Cu3N (space group P6322) by MACE-MPA-0 (machine-learned potential) → formation energy 0.3 eV/atom; vs measured: Cu3N (Pm-3m): formation enthalpy = 17.8 kcal/mol, or 0.193 eV/atom (298 K)
ruthenium monoboride (space group P63/mmc) by DFT-HSE06 → formation energy -0.2 eV/atom